Computed values

We ran r2SCAN+rVV10 on La-substituted Al₀.₇₅Sc₀.₂₅N in the zinc blende structure, with a La cation site fraction of 16.7% (stress-free, one quasi-random Al28Sc12La8N48 cell) and found that its ECN of Al is 4.0, its average length of bonds to Al is 1.926 angstrom, its ECN of Sc is 3.9, its average length of bonds to Sc is 2.083 angstrom, its ECN of La is 3.9 and its average length of bonds to La is 2.364 angstrom.
When isolated Rh atom on substrate-free single-layer h-BN with a 21.8° misorientation tilt boundary of pentagons and heptagons having homonuclear B-B bonds is calculated with rev-vdW-DF2 on r2SCAN+rVV10 geometries (remark: the same calculation in r2SCAN+rVV10 missed its lab check), the E_sheet + E_free atom − E_sheet+atom at the most stable site is 2.72 eV, the energy at the top of the pass-through barrier, relative to the atom far from the sheet is 0.35 eV, the most favorable site energy, adatom on the perfect sheet as reference is -1.39 eV and the ETS for penetration vs. adatom on the pristine sheet is 1.67 eV.
We ran rev-vdW-DF2 on dissociation of adsorbed C₂H₂ into 2 adsorbed CH on the Al/Co-terminated CoAl(110) surface (remark: this method missed its lab check) and found that its reaction barrier measured from the adsorbed reactant is 1.62 eV and its transition-state energy relative to the gas-phase reactant is -1.44 eV.
When the surface reaction CH₃NH₂_ads → CH₃_ads + NH₂_ads at the Hf/N-terminated (100) surface of HfN is calculated with harmonic transition-state theory on RPBE//rev-vdW-DF2 (remark: the program warned about an electronic state), the log10 k_fwd (s⁻¹) at 200 °C is -1.3, the log10 k_fwd (s⁻¹) at 300 °C is 1.3, the log10 k_fwd (s⁻¹) at 400 °C is 3.1, the 300 °C reverse rate constant per site at unit coverages, log10(k/s⁻¹) is -10.2 and the log10 γ at 300 °C, γ = reaction probability per gas-surface collision is -10.9.
When a free-standing (110) slab of tetragonal (P42/nmc) HfO₂ with 6 cation layers (indexed on a 3.6 × 3.6 × 5.2 Å cell, with 1 H2O taken up on each face per 26 Å² cell) is calculated with r2SCAN+rVV10 (remark: not checked against measurements; it may have no barrier to the lower form; sensitive to the arrangement of H; only metastable), the mean cation–anion bond length in cation layer 1 (numbered from the higher-vacuum-level side) is 2.115 angstrom, the mean cation–anion bond length in cation layer 2 (numbered from the higher-vacuum-level side) is 2.162 angstrom, the mean cation–anion bond length in cation layer 3 (numbered from the higher-vacuum-level side) is 2.138 angstrom, the mean cation–anion bond length in cation layer 4 (numbered from the higher-vacuum-level side) is 2.134 angstrom, the mean cation–anion bond length in cation layer 5 (numbered from the higher-vacuum-level side) is 2.151 angstrom and the mean cation–anion bond length in cation layer 6 (numbered from the higher-vacuum-level side) is 2.110 angstrom.
When the reaction H* + H* → H2(g) (recombinative desorption) at two neighbouring top atoms (Ga-H and Ga-H) on H-covered GaN(0001), with one Al atom in the nearest like top site that isn't bonded to the site (H on three top atoms in four, 1.05 nm² cell) is calculated with r2SCAN+rVV10, the ZPE correction to the barrier is -0.09 eV and the zero-point energy correction to the reaction energy to the separated products is -0.14 eV.
We ran r2SCAN+rVV10 on polar orthorhombic (Pca2_1) ZrO₂, Gd on 6.25% of cation sites, Ce on 3.12% of cation sites, compensating O vacancies on 1.56% of O sites (stress-free, one quasi-random Zr29Gd2CeO63 cell) (remark: not checked against measurements) and found that its a-axis length is 5.291 angstrom, its lattice parameter b is 5.094 angstrom and its unit-cell dimension along the c axis is 5.128 angstrom.
We ran r²SCAN on Al on Zn's site next to a vacancy of Zn in InGaZnO4 [P2/m] (Ga and Zn ordered in rows, charge -1) and found that its net Bader charge of one oxygen atom located 1.4 Å from the centre of the defect is -1.35 e, its net Bader charge of one oxygen atom located 1.5 Å from the centre of the defect is -1.42 e, its 2-atom average QTAIM charge for the lower-valued of 2 kinds of O site 2.7 Å from the defect centre is -1.44 e, its average Bader charge of 2 O atoms 2.7 Å from the defect center (higher-valued of 2 types at that distance) is -1.27 e, its mean Bader charge per atom for 4 Ga atoms lying 2.8 Å from the defect center is 1.92 e and its net Bader charge of one oxygen atom located 3.3 Å from the centre of the defect is -1.39 e.